β-Ga2O3, O-site C, O site (CN = 3, incl. 2 Ga_tet), net charge +4, off-site C after relaxation, interstitial-vacancy-pair-like
functional: PBEsol (partly with r2SCAN force constants) + T-matrix
remark: not checked against measurements; the defect's scattering is probably a little low; a charged defect's resonance can depend on the cell's size; rough, as an atom is too loosely held to be harmonic
lowest resonant phonon-scattering frequency, sharp or broad, from the scattering phase shifts: 1.5 THz

4H-SiC, Si-site Fe, 4H, Si(h) site, charge state -1, 5 unpaired electrons
functional: r2SCAN + T-matrix
remark: not checked against measurements; the defect's scattering is probably a little low; a charged defect's resonance can depend on the cell's size; leaves out scattering by the defect's spin or reorientation
lowest resonant phonon-scattering frequency, sharp or broad, from the scattering phase shifts: 6.5 THz